DFT results

formula; symmetry; system; functional; remark; formation energy from the elements [eV per atom]; observed
BiScO3; Pm-3m; -; DFT (PBE); -; -2.04; -
ordered NaTa0.5Nb0.5O3; No. 83; -; DFT (PBE); -; -2.60; -
tetragonal tin(II) oxide; -; -; SevenNet-0 (machine-learned potential); doubtful: it includes the strain energy of another functional's geometry; -1.32; formation enthalpy -68.4 kcal/mol (single crystal, 298 K)
SnTa2S4Se2; -; sheet; SevenNet-l3i5 (machine-learned potential); -; -0.72; -
SrTiO3; P3m1; -; SCAN; doubtful: it includes the strain energy of another functional's geometry; -3.08; SrTiO3 (perovskite, Pm-3m): formation enthalpy -397 kcal/mol (298 K)
rock salt barium monosulfide; -; -; PET-OMat-S (machine-learned potential); -; -2.09; formation enthalpy -110 kcal/mol (298 K)
Al3N4Y; No. 8; -; DFT (LDA); doubtful: it includes the strain energy of another functional's geometry; -1.53; -
zinc tin trioxide; No. 12; -; DFT (PBEsol); -; -1.59; -